Computed values

With RPBE, we obtain for the fcc Ir Σ3(111)[1-10] symmetric tilt GB (coherent twin) with Ta solute (GB solute coverage = 1.3 atoms nm⁻²) (remark: the same calculation in r2SCAN missed its lab check) a segregation energy from its most stable site in bulk Ir (negative if bound) (most stable site) of -0.10 eV.